Calculations on NbTiS4 [Pmn21] with MACE-MPA-0 (machine-learned potential) (remark: doubtful: it relaxed to a cell whose proportions differ from the given one's by over 8%) yield a lowest zone-center optical phonon frequency (negative if imaginary) of 61.48 1/cm.